DFT results

Formula; Symmetry; System; Theory; Remark; Result
hydroxylated monoclinic HfO2(-111), with 2.3 terminal OH and 2.3 bridging OH per nm²; -; "C atom (in C16H41HfN4; bonded to 2 H, N and C; C-N 1.47 Å, C-C 1.52 Å; one of 5 alike) of reacted Hf(NEt2)4 (turned into C16H41HfN4 (with H from the slab, on O)), coverage 0.57 per nm²"; HSE06 ΔSCF on r2SCAN+rVV10 geometries; "not checked against measurements; other products may be lower"; core-level C 1s binding-energy shift (relative to C bonded to 2 H, N and C in gaseous Hf(NEt2)4, a mean over 8 such atoms) -0.46 eV
amorphous In-Ga-Zn oxide (In:Ga:Zn = 2:1:1); -; "O atom (bonded to 4 In; 2.92 Å from the defect) at an O vacancy with one H 2.2 Å away (charge -1; as H on metal; the missing O was bonded to 1 In and 2 Ga; the metals nearest to the vacant site are Ga at 1.0 Å, Ga at 1.8 Å, In at 2.7 Å, In at 3.0 Å and Zn at 3.4 Å)"; DFT-r2SCAN; "not checked against measurements; a learned potential made the glass; metals trap two of the electrons, and in HSE06 such forms are almost never as stable as charge +1; without the cell's charged background, about 0.2 eV higher per unit of positive charge; with the core hole its sign may differ"; "initial-state O 1s binding-energy shift (relative to its element's mean in the defect-free film) 0.03 eV; initial-state O 1s binding-energy shift (relative to the same atom without the defect) -0.23 eV"
a-In–Ga–Zn–O with cation ratio In:Ga:Zn = 2:1:3; -; "O atom (bonded to 3 Zn; 3.03 Å from the defect) at an O vacancy holding one H (charge -1; as H on metal; the missing O was bonded to 2 In and 2 Zn; nearest metals Zn at 1.5 Å, In at 1.7 Å, Zn at 2.1 Å, In at 2.5 Å and In at 3.5 Å)"; HSE06 on r2SCAN geometries; "such values missed their lab check; a learned potential made the glass; it may ionize in a larger cell; metals trap two of the electrons, and in HSE06 such forms are almost never as stable as charge +1"; quadrupole coupling C_Q of ¹⁷O 4.92 MHz
Rh_1 on Pt(111); -; -; r2SCAN+rVV10; -; "distance to the nearest Pt atom (at its lowest site) 2.49 Å; height above the clean surface's outermost atom (at its lowest site) 1.83 Å; Bader charge (at its lowest site) 0.27 e; magnitude of its Hirshfeld spin moment (at its lowest site) 1.25 μB; energy in the hcp hollow less that in the fcc hollow 0.099 eV"
4H-SiC; P63mc; Sc on Si's site, 4H polytype, charge 0, spin 1/2, on the quasi-cubic site of Si, about Cs symmetry, nucleus: Sc with 4 C at 2.10 to 2.16 Å, part of the defect, 2.16 Å from the atom with the most spin; DFT-HSE06; -; "net spin on the atom (in its Voronoi cell) 0.101 electrons; net s spin on the atom (in its PAW sphere) 0.002 electrons; net p spin on the atom (in its PAW sphere) 0.031 electrons; net d spin on the atom (in its PAW sphere) 0.102 electrons"
organosilicate glass (SiCOH) with CH3/Si = 1/3 (Si30C10O55H30 model); -; reaction Si-CH3 + CH3OH → Si-OCH3 + CH4 of one molecule with one Si-CH3 bond, at one 1.84 Å Si–C linkage selected for a low-energy saddle point, target Si bonded to 3 O and 1 C, leaving C to 3 H and 1 Si, with Si–C–X angles of 110°, 111° and 112°; transition-state theory on r2SCAN+rVV10; "not checked against measurements; the glass is a bond-switching model; no tunnelling or back reaction"; log10 of the prefactor in s⁻¹ (including the zero-point term, 900 °C) 12.3
amorphous indium gallium oxide with an atomic In:Ga ratio of 1:2; -; "O atom (bonded to 1 In and 3 Ga; 3.75 Å from the defect) at an O vacancy holding one H (charge +1; as H on metal; the missing O was bonded to 1 In and 2 Ga; nearest metals Ga at 1.9 Å, In at 2.3 Å, Ga at 2.5 Å, Ga at 2.8 Å and Ga at 3.5 Å)"; DFT-r2SCAN; "such values missed their lab check; a learned potential made the glass"; "quadrupole coupling C_Q of ¹⁷O 1.38 MHz; field-gradient asymmetry η 0.53"
cubic gallium phosphide; -; Cl_P, charge q = 0, with off-site relaxation of Cl, n_def = 1×10²⁰ cm⁻³; PBEsol (partly with r2SCAN force constants) + T-matrix and Boltzmann transport; "the same calculation in r2SCAN missed its lab check; rough, as an atom is too loosely held to be harmonic"; "mean phonon-defect scattering rate (0.5 THz) 0.19 ns⁻¹; mean phonon-defect scattering rate (1 THz) 5.1 ns⁻¹; mean phonon-defect scattering rate (1.5 THz) 120 ns⁻¹; mean phonon-defect scattering rate (2 THz) 180 ns⁻¹; mean phonon-defect scattering rate (3 THz) 79 ns⁻¹"
CH on Se's site in free-standing monolayer PdSe2 (pentagonal); -; -; dielectric-dependent range-separated hybrid r2SCAN; such values missed their lab check; "transition level above valence band (+1/0) 0.46 eV; transition level below conduction band (+1/0) 2.34 eV; transition level relative to the vacuum level (+1/0) -5.84 eV; transition level above valence band (0/-1) 1.20 eV; transition level below conduction band (0/-1) 1.61 eV; transition level relative to the vacuum level (0/-1) -5.10 eV"
t-HfO2:In (P42/nmc) with 6.25% In on the cation sublattice and 1.56% charge-compensating V_O on the O sublattice; -; in-plane lattice fixed to the polar phase's (001) plane at -2% biaxial strain, most stable orientation of this phase, one Hf30In2O63 special quasirandom structure; DFT-PBEsol; "the same calculation in r2SCAN+rVV10 missed its lab check; the tetragonal cell is distorted, and is tetragonal only on average"; energy relative to the polar Pca21 film 38.3 meV per formula unit
O vacancy with 2 H atoms added near the interface between amorphous SiO2 and β-Ga2O3(-201); -; 1.0 Å inside β-phase Ga2O3 from interface #1; HISS; "one site in one model; a metastable level in HSE06; includes a wider rearrangement of the stack; its depth differs with its charge; the same calculation in HSE06 missed its lab check"; "transition level above valence band of β-Ga2O3 (+2/+1) 4.78 eV; transition level above valence band of β-Ga2O3 (+1/0) 3.10 eV"
polar Pca2₁ phase of Hf0.75Zr0.25O2 with 6.25 cat.% Si; -; cell relaxed to zero stress, single Hf23Zr7Si2O64 SQS, all units switched together through Pbcm, oxygen penetrating the cation planes; r2SCAN+rVV10; "this method missed its lab check; real films switch at far lower fields"; "intrinsic coercive field from the path's steepest slope (forward) 20.1 MV/cm; intrinsic coercive field from the path's steepest slope (backward) 20.2 MV/cm"
the aqueous cleavage of the Si-O bond of SiF2-O in the ring SiF2O(SiH2O) (a cluster model of strained SiO2) by water (helped by H3PO4); -; 3 further explicit waters, etchant at 1 mol/L, associative path; ωB97M-V/SMD//B3LYP-D4; "this method missed its lab check; no saddle was found, so a constrained structure stands in for it"; electronic energy of the first transition state relative to the separated reactants (Si-O forms) -27.9 kJ/mol
otherwise clean 2×1-reconstructed Si(001) under an in-plane strain of +3.0%; -; "reaction SiH3* → SiH2* + H* (decomposition of an adsorbed fragment; the group's H moves to a surface Si atom that is two bonds from its site) at the two atoms of one dimer (Si-SiH3 and Si-H), cell cross-section 2.51 nm² parallel to the surface"; rev-vdW-DF2//r2SCAN+rVV10; "r2SCAN+rVV10 missed its lab check on barriers; a bare dimer is flat rather than buckled in some state; a spin crossing wasn't calculated; its electronic state is in doubt; on this stretched face a flat dimer may be lower"; reverse barrier 0.36 eV
zinc-blende aluminum arsenide; F-43m, No. 216; Vac_Al, net magnetization 2 μB (q = -1), 1 μB (q = -2); DFT-r2SCAN; "the spin is unsure; such values missed their lab check"; "relaxation energy (charge -1, from the geometry of charge -2) 0.17 eV; Huang Rhys factor (charge -1, from the geometry of charge -2) 11; effective phonon energy (charge -1, along the -1/-2 configuration coordinate) 14 meV; relaxation energy (charge -2, from the geometry of charge -1) 0.20 eV; Huang Rhys factor (charge -2, from the geometry of charge -1) 12; effective phonon energy (charge -2, along the -1/-2 configuration coordinate) 15 meV"
reactant complex for gas-phase oxidative addition of SiHCl3 to PtCl2(CO) to give PtH(SiCl3)Cl2(CO); -; singlet spin state; ωB97X-D3(BJ); -; "entropy at 298 K and 1 bar relative to the separated reactants -163.1 J/(mol K); Pt-Cl distance (additional bond between the two reactants) 2.41 Å; Pt-Cl Mayer bond order (additional bond between the two reactants) 0.38; total Hirshfeld charge on the first reactant's atoms -0.19 e"
cubic Ge (germanium); Fd-3m, No. 227; interstitial Co at the perfect screw dislocation, Burgers vector 1/2⟨110⟩, line along ⟨110⟩, core structure: glide set, reconstructed with a double period, one defect per 16.1 Å of line; DFT-r2SCAN; this method missed its lab check in Si; binding energy to the dislocation (positive if they attract, charge 0) 1.07 eV
monoclinic ZrO2; P21/c; C on O's site next to Nb on Zr's site, charge 0, spin 1/2, on the O site with 4 Zr at a mean 2.21 Å, about C1 symmetry, nucleus: O with 3 Zr at 2.05 to 2.17 Å, 2.95 Å from the atom with the most spin; DFT-HSE06; this charge is never the stable one; net p spin on the atom (in its PAW sphere) 0.016 electrons
gas-phase formation of Ru(OOH)Cl3 and HCl from RuCl4 and H2O2 by protonolysis; -; -; transition-state theory with Eckart tunneling on PBE0-D3(BJ)//ωB97X-D3(BJ); "the same calculation in ωB97M-V missed its lab check on rates; a ground state's spin is unsure; spin-contaminated; part of the path wasn't followed, so the barrier may be higher"; "log10 of the rate constant in cm³ molecule⁻¹ s⁻¹ (100 °C, high-pressure limit) -16.6; log10 of the rate constant in cm³ molecule⁻¹ s⁻¹ (200 °C, high-pressure limit) -16.1; log10 of the rate constant in cm³ molecule⁻¹ s⁻¹ (300 °C, high-pressure limit) -15.7; log10 of the rate constant in cm³ molecule⁻¹ s⁻¹ (400 °C, high-pressure limit) -15.3"
dissociation of adsorbed RuOF4 into adsorbed RuOF3 and F on CH3-precovered Ru(0001) (5.9 CH3 per nm²); -; 1.02 nm² of surface per periodic cell; harmonic transition-state theory on r2SCAN+rVV10//rev-vdW-DF2; "the same calculation in rev-vdW-DF2 missed its lab check on clean surfaces' barriers; the saddle has no imaginary mode on a rigid slab; may be too fast, as any rise to the separated fragments isn't counted"; "log10 of the forward rate constant in s⁻¹ (200 °C) 8.6; log10 of the forward rate constant in s⁻¹ (300 °C) 9.4; log10 of the forward rate constant in s⁻¹ (400 °C) 10.0"
amorphous-phase TiSi2O6; -; one NO molecule, at one cell's bottleneck, in a ring of 2 Ti, 4 Si and 6 O atoms, centred 1.88 Å from the nearest atom of the undisturbed glass, closest contact N to O 2.46 Å; r2SCAN+rVV10; "not checked against measurements; a learned potential made the glass; the search can miss sites where the gas takes an electron or reacts"; "barrier to permeation (highest point of the easiest path through the glass, relative to the free gas) 0.68 eV; zero-point correction to the barrier to permeation 0.05 eV"
amorphous indium zinc oxide with an atomic In:Zn ratio of 1:1; -; "O atom (bonded to 3 In and 1 Zn; 2.86 Å from the defect) at an O vacancy holding two H (charge 0; as two H on metals; the missing O was bonded to 3 In; nearest metals In at 1.9 Å, In at 2.3 Å, In at 2.4 Å, Zn at 3.2 Å and Zn at 3.3 Å)"; HSE06 on r2SCAN geometries; "such values missed their lab check; a learned potential made the glass; includes a lasting rearrangement of the glass"; quadrupole coupling C_Q of ¹⁷O 2.01 MHz
monoclinic InGaZnO4 (IGZO); P2/m, No. 10; N_O-Si_Ga complex, no cation disorder, O site with first shell of 2 Ga + 2 Zn at mean distance 2.03 Å, net spin moment 1 μB in charge state +1 and 0 μB in charge state 0; DFT-r2SCAN; such barriers missed their lab check, and real ones can be far lower; "classical capture barrier from the configuration-coordinate curves (electron capture at charge +1) 0.00 eV; Marcus capture barrier (electron capture at charge +1) 0.01 eV; classical capture barrier from the configuration-coordinate curves (hole capture at charge 0) 0.01 eV; Marcus capture barrier (hole capture at charge 0) 0.02 eV"
α-cristobalite SiO2(101) with a single-silanol density of 4.9 nm⁻²; -; "band of the Si-O stretch of OH bonded to Si (mixed with the motion of the slab's own bonds; 3 modes per cell) at the reacting site after the step O-H* + HfI4 → O-HfI3* + HI, cell covering 1.6 square nanometres"; rev-vdW-DF2; "not checked against measurements; the product may have lower forms"; infrared intensity (per cell, field normal to the surface) 25 km/mol
cubic RhAl (rhodium aluminide); Pm-3m, No. 221; Mg diffusing by the vacancy mechanism, Al-site substitutional–vacancy pair, vacancy also on the Al site; RPBE on r2SCAN geometries; "not checked against measurements; activation energies built on it missed their lab check"; "migration barrier (in all three dimensions) 1.95 eV; top of the highest hop in which the guest moves (above the lowest guest-vacancy pair) 1.95 eV"
w-Al0.67Sc0.33N(0001) capacitor (W(110) electrodes, shorted, V = 0); -; 8 cation planes thick, ordered alloy with zigzag chains of the rarer cation, bcc W strained to fit the film, abrupt single-domain model, with 1/3 N removed for each outermost cation at its top interface; TASK on r2SCAN+rVV10 geometries; "not checked against measurements; such voltages were far off in lab checks, mostly with the wrong sign"; built-in voltage (top electron barrier minus bottom, at zero displacement field) -0.22 V
amorphous gallium zinc oxide with an atomic Ga:Zn ratio of 1:1; -; nearest metal to an H on metal at an O vacancy holding one H (charge +1); HSE06 ΔSCF on r2SCAN geometries; "not checked against measurements; a learned potential made the glass; without the cell's charged background, about 0.2 eV higher per unit of positive charge; some sites include a lasting rearrangement of the glass"; "core-level Zn 2p binding-energy shift (relative to its element's mean in the defect-free film, mean over 10 sites where that is Zn) 0.32 eV; core-level Zn 2p binding-energy shift (relative to its element's mean in the defect-free film, lowest of 10 sites where that is Zn) 0.00 eV; core-level Zn 2p binding-energy shift (relative to its element's mean in the defect-free film, highest of 10 sites where that is Zn) 0.68 eV"
bare NiSi(010), in the setting Pnma, whose b is the shortest axis; -; "surface Ni atom (bonded to 5 Si, and to Al of the adsorbate; 0.2 Å below the adsorbate-free surface's top heavy atom) beside intact adsorbed AlMe2(OiPr), coverage 0.44 per nm²"; RPBE ΔSCF on r2SCAN+rVV10 geometries; "its lab check passed, but had no case like this; the thin slab distorts; the surface is metastable, as it has a lower form; its calibration, in a metal, may not carry over; at best metastable, as a reacted form is lower"; core-level Ni 2p3/2 binding energy (from the Fermi level, calibrated to one measured line) 853.42 eV
InGaZnO4 (R3m) with Sb on 6.25% of the Ga sites (7.7×10²⁰ cm⁻³); -; crystal with Ga and Zn in separate layers, periodic array of neutral dopants, at the undoped r2SCAN lattice, site symmetry 3m, no spin-orbit coupling; LAK on r2SCAN geometries; "not checked against measurements; another form is close in energy, and other methods may prefer it"; calculated gap between the doped cell's filled and empty bands (at the sampled k-points) 0.854 eV
third transition state in the aqueous cleavage of the Ta-O bond of TaO(OH)2-OTaO(OH)2 (a cluster model of Ta2O5) by two HF; -; "3 further explicit waters, etchant at 1 mol/L, its parts already together, a path on which the metal first binds the new group; at this point: 2 H transfers"; B3LYP-D4/C-PCM; -; magnitude of the imaginary frequency 714 cm-1
P at the Rh(111)/Ti(0001) coincidence interface; -; Γ = 1/1.00 atoms/nm², 16:13 interface supercell, twisted by 13.9°, Ti lattice strained 1.6% and 1.6%; RPBE; "not checked against measurements; an idealized interface, with no sites tried inside the Ti"; segregation energy from a substitutional site in bulk Rh (negative if bound) (most stable site) -0.93 eV
interstitial Fe defect in the near-interface region of model 2 of the SiO2/Si(001) stack; -; interface 1, 1.5 Å deep in Si, 4 bonded O neighbours when charged +2, 6 bonded Si when charged -2; TASK; "one site in one model; one charge is only metastable; includes a wider rearrangement of the stack; the defect moves or rebonds away from this site"; transition level above valence band of Si (0/-1) 1.39 eV